Calculated properties

According to r²SCAN+rVV10, CsLuTe2 [R-3m] has a volume of 37 Å3/atom. At the GGA-PBE level, NiGdSi [Pnma] shows a volume of 17 Å3/atom. According to r²SCAN, Au2Pd5Y [P4/mmm] has a volume of 17 Å3/atom. At the r²SCAN+rVV10 level, NaBaVO4 (sodium barium orthovanadate) [P3m1] shows a volume of 15 Å3/atom.